Task: estimate the DFT-r2SCAN result for MgO (Fm-3m) (in shear on (001) along [110], other stresses relaxed).
Answer: relative change in shear-plane spacing at 21% shear strain 4.4 %, relative change in shear-plane spacing at 24.5% shear strain 6.6 %, relative change in shear-plane spacing at 26.2% shear strain 8.0 % and relative change in shear-plane spacing at 28% shear strain 9.6 %

Task: estimate the PBEsol on r2SCAN geometries result for one impact of a neutral 14 eV Ar atom on graphite(0001) slab (incident at 45° from the normal, on a line that passes 2.00 Å from C at the top and 1.01 Å from C at the top, slab at 0 K, at the moment of the greatest force on the projectile) (remark: not checked against measurements; one trajectory, not a mean).
Answer: potential energy V (zero for the slab at rest with the projectile far away) 4.88 eV

Task: estimate the DFT-HSE06 result for a Cr_i center in trigonal tellurium (P3121) (remark: an unsure finite-size correction; a lower state may be missing; spin-orbit coupling matters here, and is left out; less sure for a partly filled d or f shell; this method missed its lab check).
Answer: (+/0) CTL above the VBM 0.59 eV and (+/0) CTL below the CBM 0.13 eV

Q: What does PBEsol ΔSCF on r2SCAN+rVV10 geometries give for a C atom (in C8H8O2Ru; bonded to O and Ru; one of 2 alike) of the adsorbed product of the step Ru(chd)(CO)3 → Ru(chd)(CO)2* + CO (chd = 1,3-cyclohexadiene) on Si3N4(0001) (β phase, NH2: 6.0 nm⁻², NH: 6.0 nm⁻²) (coverage 0.67 per nm²) (remark: not checked against measurements; the product may have lower forms)?
A: The core-level C 1s binding-energy shift (relative to C bonded to O and Ru in gaseous Ru(chd)(CO)3) is -2.52 eV.

Task: estimate the DFT-r2SCAN result for an O atom (bonded to 3 In and 1 Zn; 2.50 Å from the defect) at an O vacancy (charge +2; the missing O was bonded to 4 In; nearest metals In at 2.1 Å, In at 2.2 Å, In at 2.3 Å, In at 2.3 Å and In at 3.4 Å) in amorphous In-Zn oxide (In:Zn = 5:1) (remark: not checked against measurements; a learned potential made the glass; includes a lasting rearrangement of the glass; without the cell's charged background, about 0.2 eV higher per unit of positive charge; with the core hole its sign may differ).
Answer: initial-state O 1s core-level binding energy shift relative to the O average in the defect-free film 0.04 eV and O 1s BE shift (initial state only, same atom, defective minus pristine) 0.25 eV

Task: estimate the r2SCAN+rVV10 result for the band of the bend of OH bonded to Si (the 3rd highest in wavenumber of 3 such; 3 modes per cell) at the reacting site after the step O-H* + Hf(OMe)4 → O-Hf(OMe)3* + MeOH on α-cristobalite SiO2(101) surface with 4.9 single silanol groups per nm² (1.6 nm² cell) (remark: not checked against measurements; the product may have lower forms).
Answer: infrared intensity per cell for polarization perpendicular to the surface 120 km/mol

Task: estimate the binary-encounter-Bethe (BEB) theory on Hartree-Fock orbitals with an ωB97M-V threshold result for gaseous HfCl(OH)3 (name: chlorotrihydroxohafnium) (remark: not checked against measurements; Hartree-Fock's electronic state may differ from DFT's).
Answer: total EI cross section (12 eV) 0.196 Å², total EI cross section (15 eV) 1.26 Å², total EI cross section (20 eV) 3.84 Å², total EI cross section (30 eV) 7.62 Å², total EI cross section (50 eV) 10.9 Å² and total EI cross section (70 eV) 12.0 Å²

Q: What does binary-encounter-Bethe (BEB) theory on Hartree-Fock orbitals with an ωB97M-V threshold give for gaseous HOBr (name: hypobromous acid) (remark: not checked against measurements)?
A: The total EI cross section (100 eV) is 5.49 Å², the total EI cross section (200 eV) is 4.38 Å², the total EI cross section (500 eV) is 2.58 Å² and the total EI cross section (1000 eV) is 1.57 Å².

Q: What does transition-state theory on r2SCAN+rVV10 give for the reaction Hf(MeCp)2Me(OMe) → Hf(MeCp)2(OMe)* + Me* (Hf(MeCp)2Me(OMe) = methoxo(methyl)bis(methylcyclopentadienyl)hafnium) at a full inhibitor layer of trimethoxy(propyl)silane (bound by Si(nPr)(OMe)3 → SiC5H13O2* + CH2O* + ½ H2; 2.0 per nm²) on clean W(110) (1.48 nm² cell, gas at 10 Pa) (remark: not checked against measurements; an unconfirmed saddle; the inhibitors move aside, over an unknown barrier; with estimated vibrations)?
A: The log10 of the first-order pre-exponential factor for reaction of the adsorbed species in s⁻¹ at 250 °C is 9.7 and the log10 of the surface reaction rate constant relative to the adsorbed state, k in s⁻¹, T = 250 °C is -8.5.

Q: What does a mean-field microkinetic model on optB88-vdW//rev-vdW-DF2 (worse than guessing on published processes) give for thermal ALD of RhSi on Si-terminated MnP-type RhSi(011) (axes b < a < c) from Rh(Me-amd)(CO)2, then SiCl4, then H2 (doses: 10 Pa for 2 s then 100 Pa for 10 s then 100 Pa for 10 s, with 5 s purges, Me-amd: N,N'-dimethylacetamidinate) (remark: this model missed its lab check; growth from the precursor alone may be false; the precursor already loosens a ligand as it lands; the model has no sink for the precursor's carbon, so any that stays limits growth; unlimited, CVD-like growth from an endless supply of gas, off the film's composition, with solid C favoured)?
A: The net growth per cycle (GPC) of Rh at 200 °C is 6.2 atoms/nm², the net growth per cycle (GPC) of Si at 200 °C is 0.00 atoms/nm², the net growth per cycle (GPC) of Rh at 300 °C is 670 atoms/nm², the net growth per cycle (GPC) of Si at 300 °C is 0.11 atoms/nm², the net growth per cycle (GPC) of Rh at 400 °C is 23000 atoms/nm² and the net growth per cycle (GPC) of Si at 400 °C is 0.76 atoms/nm².

Task: estimate the PBEsol on r2SCAN+rVV10 geometries result for a (110) superlattice of rock-salt MgO and BeO (2 and 2 cation planes in turn, stress-free, space group P1, pseudocubic axes a ≤ b) (remark: not checked against measurements; the rock-salt cell is probably only metastable).
Answer: site-averaged aa component of the Mg Born effective charge tensor 2.01 e, ⟨Z*bb⟩ of Mg 2.01 e, average Born effective charge of Mg along the c axis 2.04 e, site-averaged aa component of the Be Born effective charge tensor 1.82 e, ⟨Z*bb⟩ of Be 1.80 e and average Born effective charge of Be along the c axis 1.67 e

Q: What does r2SCAN-D4/SMD//B3LYP-D4 give for Ge–H bond oxidation in GeH(GeH3)2-H (Ge cluster model) by aqueous HO2⁻ (6 further explicit waters, etchant at 1 mol/L, one-step oxidation) (remark: this method missed its lab check)?
A: The Gibbs free energy of the reactant complex relative to the separated reactants at 25 °C is 22.5 kJ/mol, the free energy of activation (ΔG‡) measured from the separate reactants for rupture of the Ge-H and O-O bonds to give new Ge-O and H-O bonds at 25 °C is 75.5 kJ/mol and the G(product complex) − G(separated reactants) at 25 °C is -335.5 kJ/mol.

Task: estimate the PBEsol on rescaled r2SCAN geometries result for a freestanding 2.35-nm-thick (110)-oriented thin film of niobium (Im-3m) (10 atomic layers).
Answer: N(EF) 1.40 states/(eV atom)

Q: What does PBE0-D3(BJ)//ωB97X-D3(BJ) give for the gas-phase dissociative electron attachment e⁻ + HfCpH2 → HfH2 + Cp⁻ (remark: not checked against measurements)?
A: The thermochemical threshold Eth(0 K) is 3.03 eV.

Q: What does DFT-r2SCAN give for C segregated to the coincidence interface between Rh(111) and N-terminated wurtzite AlN(000-1) (substituting on the most open Rh site, one solute atom per 0.75 nm², matched at 4:3 surface cells, rotated by 30°, AlN strained by -0.1% and -0.1%) (remark: not checked against measurements; an idealized interface, with no sites tried inside the AlN; the solute relaxes over 1 Å off that site)?
A: The segregation energy with respect to the interstitial solute in bulk Rh (negative if bound) is -0.01 eV.

Q: What does rev-vdW-DF2 give for H adatom on Mo(110) precovered with 1.8 CH2CHCHCH2 per nm² (1.12 nm² cell)?
A: The minimum adsorbate–surface H–Mo distance is 1.92 Å.

Q: What does r2SCAN with semicore states give for an O atom (bonded to 3 In and 1 Ga at 1.94 to 2.36 Å) in amorphous 3:2:1 indium-gallium-zinc oxide (defect-free, quenched sample 2) (remark: such values missed their lab check; a learned potential made the glass)?
A: The NQCC C_Q for ¹⁷O is 3.31 MHz.

Task: estimate the LAK ΔSCF on r2SCAN geometries result for an O atom (of a hydroxyl; neighbours Zn at 1.95 Å (which has 4 O), Zn at 2.03 Å (4 O), In at 2.18 Å (5 O); H at 0.969 Å; 0.97 Å from the defect) at interstitial H (charge -1; as a hydroxyl; nearest metals Zn at 2.3 Å, Zn at 2.5 Å, In at 2.5 Å, In at 2.8 Å and Ga at 3.0 Å) in amorphous In-Ga-Zn oxide (In:Ga:Zn = 3:1:1) (remark: a learned potential made the glass; metals trap two of the electrons, and in HSE06 such forms are almost never as stable as charge +1; includes a lasting rearrangement of the glass; without the cell's charged background, about 0.2 eV higher per unit of positive charge).
Answer: XPS chemical shift ΔEb of the O 1s level relative to its mean in the defect-free film 1.85 eV

Task: estimate the DFT-HSE06 result for oxygen vacancy near the a-ZrO2/a-Al2O3 interface (1.7 Å into the amorphous ZrO2 from interface 2, at a site bonded to 1 Al + 2 Zr) (remark: one site in one model; shallow levels aren't counted; a nearby site is lower; a lower state of another sort isn't counted; includes a wider rearrangement of the stack; the carrier is trapped on other atoms nearby; a lower structure may be missing).
Answer: preferred charge state for a Fermi level at the valence band top of amorphous ZrO2 2 e and equilibrium defect charge in the n-type limit, EF = EC of amorphous ZrO2 0.00 e

Q: What does CCSD(T)//PBE0-D3(BJ) give for the gas-phase reaction GaCl2(OH) → GaCl(OH) + Cl (remark: not checked against measurements)?
A: The bond-breaking enthalpy at 298 K is 410.2 kJ/mol.

Q: What does rev-vdW-DF2 give for Nb_4 cluster supported on a WSe2 monolayer (lowest form found, unreacted with the surface) (remark: the same calculation in r2SCAN+rVV10 missed its lab check)?
A: The −E_form per atom of the adsorbed cluster, relative to isolated adatoms (positive = stable) is 2.45 eV, the energy cost of splitting off one atom as an isolated adatom is 3.48 eV, the energy per atom relative to the bulk metal is 2.90 eV and the fragmentation energy, N → 2 + 2 atoms, both fragments adsorbed is 4.32 eV.

Task: estimate the B2GP-PLYP-D3(BJ)//ωB97X-D3(BJ) result for the gas-phase EI fragmentation pathway SeF6 + e⁻ → SeF5 + F⁺ + 2e⁻ (remark: not checked against measurements).
Answer: thermochemical threshold Eth(0 K) 21.01 eV

Q: What does HISS give for interstitial O in amorphous In-Zn oxide (In:Zn = 2:1) (at a site where it rests at charge 0 as a peroxide ion, with O bonded to Zn at 2.08 Å, In at 2.18 Å, In at 2.44 Å, and O bonded to In at 2.26 Å, In at 2.27 Å, Fermi level at the conduction band minimum, against ½O2) (remark: a learned potential made the glass; not checked against measurements, and a related check on crystals missed; a single hole may be bound too weakly; one site in one model; includes a lasting rearrangement of the glass)?
A: The formation energy in charge state -1 is 0.61 eV.

Task: estimate the transition-state theory on ωB97M-V//PBE0-D3(BJ) result for the gas-phase reaction InH2(iPr) → InH3 + propene (remark: not checked against measurements).
Answer: log10 k_uni (s⁻¹) in the high-pressure limit at 200 °C -3.6, log10 k_uni (s⁻¹) in the high-pressure limit at 300 °C -0.7 and log10 k_uni (s⁻¹) in the high-pressure limit at 400 °C 1.4

Task: estimate the r2SCAN+rVV10 with PBEsol's Born charges and ε∞ result for Sn-alloyed anatase TiO2 with 1 Sn on the Ti sublattice per 8 formula units ((101) film at -2% biaxial strain, space group Cm, the ideal anatase cell's axes, single domain at 0 K and fixed strain) (remark: this method missed its lab check).
Answer: average static permittivity ⟨εs⟩ 39.4, out-of-plane static dielectric constant 58.4, a-axis static dielectric constant 57.8, static dielectric constant along b 37.6 and zero-frequency relative permittivity for E ∥ c 22.8

Q: What does DFT-r2SCAN give for polar orthorhombic ZrO2 containing Ce on 12.5% of the cation sites in a planar arrangement, adjacent cation planes normal to the b axis being filled in turn (stress-free, Zr28Ce4O64 cell, single domain, axis 1 the long one and 3 along the polarization as counted from fluorite) (remark: not checked against measurements)?
A: The elastic stiffness C44 is 77 GPa, the elastic stiffness C55 is 72 GPa and the elastic stiffness C66 is 103 GPa.

Q: What does B3LYP-D4/C-PCM with no outer waters give for the neutral complex [Zn(C4H4O4)(H2O)5] in water (octahedral, singlet, ligand bound by 1 carboxyl O; ligand, in any protonation state: succinate)?
A: The highest vibrational wavenumber in the harmonic approximation is 3826 1/cm.

Q: What does ωB97M-V/SMD//B3LYP-D4 give for Ge–H oxidation in Ge(GeH3)2(SiH3)–H (SiGe model cluster) by HO2⁻(aq) (3 further explicit waters, etchant at 1 mol/L, one-step oxidation) (remark: this method missed its lab check; probably too high, as this functional overestimates saddles with a long O-O bond)?
A: The electronic energy of the transition state relative to the separated reactants (Ge-O forms, H-O forms, Ge-H breaks and O-O breaks) is 83.1 kJ/mol.

Task: estimate the r2SCAN on r2SCAN+rVV10 geometries result for reacted ClF3 (split into Cl (on Ir) and 3 × F (on Ir)) on Ir(111), with a quarter layer of O in fcc hollows (2×2) (coverage 0.98 per nm²) (remark: other products may be lower).
Answer: work function Φ of the adsorbate/substrate system 6.62 eV

Q: What does DFT-HSE06 give for an O vacancy with added N near the interface of amorphous Al2O3 on amorphous InGaZnO4 (2.4 Å into the amorphous InGaZnO4 from interface 1) (remark: one site in one model; a metastable level; the glass itself may hold the carrier; this method missed its lab check)?
A: The (0/-1) charge transition level above the VBM of amorphous InGaZnO4 is 1.66 eV.

Q: What does DD-PBE0 give for a substitutional nitrogen impurity (N_O) in an amorphous oxide of In and Ga in the atomic ratio 1:2 (at an O site originally bonded to Ga at 1.78 Å, In at 2.05 Å, In at 2.12 Å, Fermi level at the conduction band minimum, against ½N2 and ½O2) (remark: a learned potential made the glass; not checked against measurements, and a related check on crystals missed; one site in one model)?
A: The formation energy in charge state -1 is 3.89 eV.

Q: What does PBEsol + Boltzmann transport with a constant relaxation time give for B2 MgTl (Pm-3m) (r2SCAN structure) (remark: the same calculation in r2SCAN missed its lab check on Hall coefficients for a constant mean free path)?
A: The ordinary Hall effect (OHE) coefficient at 295 K (weak field, negative for electrons) is -0.477 ×10⁻¹⁰ m³/C.